Simulation summary

LDA run on GaBN2 (P3m1, No. 156) finished: atomic volume = 8 Å^3/atom
optB88-vdW run on PtNi7Ge5Si3 (Pm) finished: near-Fermi-level density of states (DOS, window half-width ≈ 0.4 eV) = 0.307 states/eV per atom